Calculations on the Bi_Pt defect (next to 3 Se and 3 Te) in a sheet of Pt3Se4Te2 (substituted fraction x = 1/9) with HISS (remark: doubtful) yield an E_vac − E_CBM of 4.67 eV.
Calculations on In3Ga21Te11BrS12 (P31m) with rVV10 yield a lattice constant a of 6.836 angstrom and a c lattice constant of 32.66 angstrom.
With BEEF-vdW, we obtain for the (11-20) surface of BaSbAsO6 (P312) (7.7 Å film) (remark: doubtful: it includes the strain energy of another functional's geometry) a specific surface energy of 0.86 J/m2.
With DFT-PBEsol, we obtain for a neutral Mn-on-Li antisite (site 1 of 2) in Li2MnZrSe4 (P2/m) (32-atom cell) (remark: not the ground state) a density of states N(E) averaged over approximately EF ± 0.4 eV of 0.272 states/eV per atom, a DOS spin polarization near EF of 15.94 %, a total magnetization of the cell of 23.71 Bohr magnetons and a largest local spin magnetic moment μ_spin of 4.250 Bohr magnetons.
Calculations on the Sn_In defect in ScIr2In (Fm-3m) (substituted fraction x = 1/8) with DFT-r2SCAN yield a lattice constant a of 6.418 angstrom, a ⟨dNN⟩ (dopant site, 8-fold coordination) of 2.761 angstrom and a per-atom volume change ΔV/V0 of 0.089 %.
Calculations on MoSi2-type Au2Al with r2SCAN+SOC yield a density of states N(E) averaged over approximately EF ± 0.2 eV of 0.229 states/eV per atom and a Fermi-surface average of vF of 11.77 10⁵ m/s.
With SG4, we obtain for CsRbMgFeH6 (P3m1) an aggregate shear-wave velocity VS of 2.007 km s⁻¹ and an elastic Debye temperature θD of 266.4 K.
With DFT-HSE06, we obtain for the (010) facet of CuBiO2 (C2/m) (3.6 Å slab) an ionization potential (IP) of 5.55 eV.